Calculated properties

* clean C54-TiSi2(001), reaction Hf(NMe2)4 → C8H23HfN4* + H* (by C-H scission; Hf(NMe2)4 = tetrakis(dimethylamido)hafnium) at a full inhibitor layer of acetylacetone (enol) (bound by Hacac → C5H7O2* + H*; 2.6 per nm²), 1.57 nm² cell, gas at 10 Pa: transition-state theory on rev-vdW-DF2//r2SCAN+rVV10 (remark: not checked against measurements; other bonds change too; the slab has a lower form; with estimated vibrations) log10 of the reverse rate constant in s⁻¹ (250 °C) -2.3
* the aqueous cleavage of the Si-O bond of Si(OH)F2-OSiH3 (a cluster model of SiO2) by HF2⁻, 3 further explicit waters, etchant at 1 mol/L, associative path: PBE0-D3(BJ)/SMD//B3LYP-D4 (remark: this method missed its lab check; in ωB97M-V/SMD it lies below a neighboring minimum, so is no barrier from that side) Gibbs energy of the third transition state relative to the separated reactants (H transfer, 25 °C) 11.5 kJ/mol